Computed values

With HSE06 on HSE06+D3(BJ) geometries, we obtain for an O atom (bonded to 3 Hf at 2.07 to 2.23 Å; 0.0 Å from the defect's centre; 1.6 Å into the amorphous HfO2 from the interface) at an O dangling bond (backed by three Hf) (charge -1; 1.6 Å into the amorphous HfO2 from the interface) in a stack of amorphous HfO2 film on a monolayer of WS2 (remark: one small model of the interface) an O IAO charge (ground state) of -0.82 e.
With HSE06, we obtain for an O atom (bonded to 2 Si at 1.60 Å with an angle of 134°; 3.0 Å from the defect's centre; 5.2 Å into the amorphous SiO2 from the other interface) at interstitial H (charge -1; 6.0 Å into the amorphous SiO2 from the interface) in a stack of SiO2 on Si(111) (remark: one small model of the interface) an O IAO charge (ground state) of -0.92 e.
Calculations on an O atom (bonded to 2 Si at 1.59 Å with an angle of 145°; 4.7 Å from the defect's centre; 5.8 Å into the amorphous SiO2 from the other interface) at an O vacancy (charge 0; 3.0 Å into the amorphous SiO2 from the interface) in a stack of orthorhombic Hf0.5Zr0.5O2(100) on amorphous SiO2 with HSE06 (remark: one small model of the interface; the alloy is an ordered stand-in) yield an O IAO charge (ground state) of -0.93 e.
Calculations on an O atom (bonded to 1 H at 0.97 Å, 1 Zn at 2.02 Å, 1 In at 2.18 Å and 1 Hf at 2.30 Å; bonded to the added H; 0.1 Å into the amorphous InGa3Zn2O8 from the interface) at a Ga vacancy with added H (charge +1; spin moment 1 μB; 1.4 Å into the amorphous InGa3Zn2O8 from the interface) in a stack of amorphous InGa3Zn2O8 with an amorphous HfO2 overlayer with HSE06 (remark: one small model of the interface; includes a wider rearrangement of the stack; atoms move off their sites; the passivant doesn't stay bonded at the defect) yield an O IAO charge (ground state) of -0.86 e.